DFT results

formula  space group  functional  result
SrCa2Mg6N6  P-3m1, #164  r²SCAN with independent particles and HSE06's gap  high-frequency dielectric constant ε_∞ in the independent-particle approximation 4.91; Abbe value 13.3; variation of the optical absorption onset with polarisation 0.06 eV; theoretical maximum solar cell efficiency for a film 500 nm thick 3.3 %; linear absorption coefficient at a wavelength of 589 nm 0.00 per μm
Re3IrSi4  R3, #146  r²SCAN  cell volume per atom 13.6 Å^3/atom
RaAg2  P6/mmm, #191  isotropic Eliashberg theory in PBEsol  T_c (isotropic Migdal–Eliashberg) 0.0 K
KLa2CuTeS3  R3m, #160  r²SCAN  cell volume per atom 28.0 Å^3/atom